Simulation summary

r²SCAN gives a Ba2Pd2Pb(110) slab (C2/c, No. 15) a work function Φ of 1.87 eV. GGA-PBE gives an ordered Ba0.5Sr0.5Ge(001) slab (Pmmn, No. 59) a work function Φ of 1.80 eV. GGA-PBE gives a Ba2La2Ac2Rh11(0001) slab (P-3m1, No. 164) a work function Φ of 1.70 eV. r²SCAN gives the (001) surface of LaMgSi (I4/mmm) a work function Φ of 2.51 eV. r²SCAN gives a CsCl-type NiGa(211) slab (spin polarisation off) a work function Φ of 4.74 eV. GGA-PBE predicts that the (11-21) surface of LaB2 (P6/mmm) has a work function Φ of 2.32 eV. GGA-PBE gives the (111) surface of YAg (Pm-3m) a work function Φ of 3.05 eV. GGA-PBE predicts that a CuZn3Te4(010) slab (Pmn21, No. 31) has a work function Φ of 5.43 eV. r2SCAN+rVV10 gives an YH(100) slab (P42/mmc, No. 131) a work function Φ of 2.79 eV. r²SCAN gives a Ba3Rh7B6(101) slab (F222, No. 22) a work function Φ of 3.01 eV. GGA-PBE predicts that a LiIrB(101) slab (Fddd, No. 70) has a work function Φ of 3.80 eV. r²SCAN predicts that the (311) surface of Li2PdSb (Fm-3m) has a work function Φ of 3.52 eV.